At the GGA-PBEsol level, Sc2GeO4 (No. 227) shows an electron effective mass m* of 0.96 m₀.
At the GGA-PBEsol level, Ca3Cu2Cd2P4 (P-3m1) (remark: doubtful: the gap is so narrow that the bands may be inverted) shows an electron effective mass m* of 0.79 m₀.
At the GGA-PBEsol level, La2Hf2O5Se2 (I4/mmm) shows an electron effective mass m* of 0.56 m₀.
At the WC level, CsHgN3O6 (No. 146) (ε_biax = -4.5% in the (0001) plane) shows an electron effective mass m* of 0.46 m₀.
According to rev-vdW-DF2, ordered GaTe0.25Se0.75 (No. 186) (+1% [1-100] uniaxial strain) (remark: doubtful: the gap is so narrow that the bands may be inverted) has an electron effective mass m* of 0.07 m₀.
According to DFT-LDA, C6H2B2Cl2O4 (P-1) (at 1 GPa) (remark: doubtful) has an electron effective mass m* of 1.47 m₀.
According to DFT-LDA, CH3F2NOS (P-1) (at 0.5 GPa) has an electron effective mass m* of 1.82 m₀.
According to r²SCAN, BaIn2SnO6 (No. 148) (in the unit cell of SrIn2SnO6) has an electron effective mass m* of 0.35 m₀.